low-density a-InGaZnO4 (ρ = 4.75 g/cm³), Ga atom (bonded to 4 O; 3.53 Å from the defect) at an O vacancy (charge 0; the missing O was bonded to 2 In, 1 Ga and 1 Zn; nearest metals Ga at 2.0 Å, Zn at 2.5 Å, In at 2.6 Å, In at 2.9 Å and Zn at 3.3 Å) / r2SCAN meta-GGA (remark: not checked against measurements; a learned potential made the glass; with the core hole its sign may differ) / initial-state chemical shift of the Ga 1s binding energy from its mean in the defect-free film 0.44 eV / initial-state Ga 1s core-level shift (CLS) from the same atom's binding energy in the pristine structure 0.20 eV